Simulation summary

* one Ti atom inserted into a silicon-rich a-SiN:H network containing 13% hydrogen, in charge state +2, EF = (E_VBM + E_CBM)/2, averaged over the most favourable site per cell: HSE06 on r2SCAN geometries (remark: not checked against measurements; the glass is a bond-switching model) solution energy referenced to the isolated Ti atom -2.89 eV
* one Ru adatom on surface-alloyed Cu(111) (top-layer atomic ratio Ru:Cu = 1:3): DFT (PBEsol) (remark: the same calculation in r2SCAN+rVV10 missed its lab check on metal adatoms; functionals disagree on its spin; the added element's arrangement is assumed; one such structure, met by chance) adsorption energy vs. the gas-phase atom in the incorporated or restructured geometry -5.342 eV
* GaN (gallium nitride), Mg-on-Ga substitution adjacent to a Li interstitial, lowest-energy structure taken separately for each charge: HSE06 hybrid DFT (remark: not checked against measurements) formation energy change ΔE_form of the defect in charge state 0 for a -1.5% hydrostatic change in cell volume 125 meV, formation energy change ΔE_form of the defect in charge state 0 for a +1.5% hydrostatic change in cell volume -124 meV, E_form(ε_biax = -2%) − E_form(ε_biax = 0), (001) plane, q = 0 299 meV, E_form(ε_biax = +2%) − E_form(ε_biax = 0), (001) plane, q = 0 -302 meV, strain-induced shift in formation energy for the lowest-energy defect orientation, uniaxial stress along [100], -1% strain, q = 0 41 meV, strain-induced shift in formation energy for the lowest-energy defect orientation, uniaxial stress along [100], +1% strain, q = 0 -57 meV
* amorphous Ga-Zn oxide (Ga:Zn = 5:1), Ga atom (with a share of the trapped electrons; neighbours O at 1.84, 1.91 and 1.95 Å; nearest metal Ga at 2.39 Å; 2.47 Å from the defect) at interstitial H (charge -1; as a hydroxyl; nearest metals Ga at 2.3 Å, Ga at 2.5 Å, Ga at 2.6 Å, Zn at 2.7 Å and Ga at 2.9 Å): LAK ΔSCF on r2SCAN geometries (remark: not checked against measurements; a learned potential made the glass; metals trap two of the electrons; without the cell's charged background, about 0.2 eV higher per unit of positive charge) Ga 2p BE shift vs. mean Ga BE of the defect-free film -0.44 eV